Calculated properties

With GLLB-SC, we obtain for ZnPbSeTe (P3m1) a hole effective mass m_h* harmonically averaged over directions of 0.384 mₑ. With GGA-PBEsol, we obtain for W4Se5Te3 (Pm) a hole effective mass m_h* harmonically averaged over directions of 1.070 mₑ. Calculations on CdPbTe2 (R3m) with GGA-PBEsol yield a hole effective mass m_h* harmonically averaged over directions of 0.446 mₑ. Calculations on ScBi2FeO6 (R3) with GGA-PBE (remark: doubtful) yield a hole effective mass m_h* harmonically averaged over directions of 3.046 mₑ. With WC, we obtain for ordered Mg₀.₂₅Cd₀.₅Hg₀.₂₅Te (Cm) (+2.4% uniaxial strain along [001]) a hole effective mass m_h* harmonically averaged over directions of 0.181 mₑ, an energy difference ΔE with respect to the unstrained lattice of 2.109 meV per atom and a uniaxial stress (tension positive) of 0.822 GPa. Calculations on InBN2 (P3m1) with PW91 yield a hole effective mass m_h* harmonically averaged over directions of 0.361 mₑ. Calculations on ordered ZnSe₀.₂₅S₀.₇₅ (P4̄3m) with PBEsol+D3(BJ) yield a hole effective mass m_h* harmonically averaged over directions of 0.318 mₑ. With GGA-PBEsol, we obtain for ordered SrZr₀.₅Ti₀.₅O₃ (Amm2) (at 2 GPa) (remark: doubtful) a hole effective mass m_h* harmonically averaged over directions of 1.361 mₑ. Calculations on ordered Ge₀.₂Si₀.₈C (P3m1) with GFN1-xTB (tight binding) yield a hole effective mass m_h* harmonically averaged over directions of 0.965 mₑ. Calculations on rutile TiO₂ (P4₂/mnm) (+1.5% biaxial strain in the (001) plane) with r²SCAN yield a hole effective mass m_h* harmonically averaged over directions of 4.303 mₑ, an energy difference ΔE with respect to the unstrained lattice of 5.402 meV per atom and a mean biaxial stress (tension positive) of 5.401 GPa. Measurements on unstrained TiO2 (anatase, I41/amd) find a hole mass of 0.8 m_e. With GGA-PBEsol, we obtain for Ba₃Si₆N₄O₉ (P3) (-1.5% biaxial strain in the (0001) plane) (remark: doubtful) a hole effective mass m_h* harmonically averaged over directions of 6.268 mₑ. Calculations on ordered In₀.₅Ga₀.₂₅Al₀.₂₅As (Pmm2) (-2.4% biaxial strain in the (100) plane) with GGA-PBEsol (remark: doubtful: the gap is so narrow that the bands may be inverted) yield a hole effective mass m_h* harmonically averaged over directions of 0.063 mₑ. With r²SCAN, we obtain for wolframite-type NbScO₄ (+2% biaxial strain in the (001) plane, other dimensions held) (remark: doubtful) a hole effective mass m_h* harmonically averaged over directions of 2.487 mₑ. Calculations on Ga₅InN₆ (Cm) with GGA-PBE yield a hole effective mass m_h* harmonically averaged over directions of 0.367 mₑ. With GGA-PBE, we obtain for AlLaO₃ (I4/mcm) a hole effective mass m_h* harmonically averaged over directions of 1.401 mₑ. Calculations on CsCl-type AuCs (Pm3̄m) (at 1 GPa) with GGA-PBEsol yield a hole effective mass m_h* harmonically averaged over directions of 0.110 mₑ. Calculations on LiPb2O6I (Fm-3m) (+1.5% biaxial strain in the (111) plane) with GGA-PBE (remark: doubtful) yield a hole effective mass m_h* harmonically averaged over directions of 1.717 mₑ. With GGA-PBE, we obtain for delafossite AlAgO₂ (R3̄m) (remark: doubtful) a hole effective mass m_h* harmonically averaged over directions of 1.307 mₑ. Calculations on ZrMg₄N₄ (P4̄3m) with GGA-PBEsol yield a hole effective mass m_h* harmonically averaged over directions of 1.238 mₑ. Calculations on ZrPbBa₂O₆ (P4/mmm) with GGA-PBEsol (remark: doubtful) yield a hole effective mass m_h* harmonically averaged over directions of 1.174 mₑ. Calculations on InScYN₃ (P3m1) (-3% uniaxial strain along [0001], other dimensions held) with GGA-PBEsol yield a hole effective mass m_h* harmonically averaged over directions of 0.575 mₑ, an energy difference ΔE with respect to the unstrained lattice of 12.81 meV per atom and a uniaxial stress (tension positive) of -10.64 GPa. With LAK, we obtain for Ti₂HfSiO₈ (Pmmm) (at 7.5 GPa) a hole effective mass m_h* harmonically averaged over directions of 2.231 mₑ. With GGA-PBE, we obtain for BiNbLi₂O₆ (R3) (+1% uniaxial strain along [0001]) a hole effective mass m_h* harmonically averaged over directions of 1.990 mₑ, an energy difference ΔE with respect to the unstrained lattice of 0.336 meV per atom and a uniaxial stress (tension positive) of 0.862 GPa. With GGA-PBEsol, we obtain for α-NaH₂N (+4.5% uniaxial strain along [001], other dimensions held) (remark: doubtful) a hole effective mass m_h* harmonically averaged over directions of 2.812 mₑ.